Computed values

Within HSE06 hybrid DFT, Li3NbSe2Te2 [Cmm2] (remark: without LO-TO splitting) is found to have a highest phonon wavenumber at q = 0 (without LO–TO splitting) of 391 cm^-1.

Al5Sb3Se3 [Pmm2] was studied in r2SCAN meta-GGA (remark: without LO-TO splitting), where its highest phonon wavenumber at q = 0 (without LO–TO splitting) equals 412 cm^-1.

Ta2W2Ag [I4/mmm] (at the lattice parameters of Ta2W2Ru) was studied in vdW-DF2 (remark: without LO-TO splitting), where its highest phonon wavenumber at q = 0 (without LO–TO splitting) equals 184 cm^-1.

Sc2CF2 [P-3m1] was studied in DFT (PBEsol) (remark: without LO-TO splitting), where its highest phonon wavenumber at q = 0 (without LO–TO splitting) equals 666 cm^-1.